Q: What does r²SCAN+U give for AlCrMoO6 (P42nm)?
A: The m* of holes parallel to the (001) plane is 1.7 m0 and the hole effective mass along c is 35 m0.

Task: estimate the r²SCAN+rVV10 result for In₃NpCl₇ (Cm, No. 8).
Answer: hole effective mass mh* at 3° from [001] 0.70 m0, m*h,b 1.1 m0 and hole effective mass mh* at 3° from the (100) normal 2.7 m0

Q: What does r²SCAN+U give for Mn3FeO8 (P63mc)?
A: The m* of holes parallel to the (001) plane is 11 m0 and the hole effective mass along c is 25 m0.

Task: estimate the DFT (r2SCAN) result for CuIn5S8 (C2).
Answer: effective hole mass parallel to a 0.68 m0, m*h,b 2.7 m0 and hole effective mass along c 6.0 m0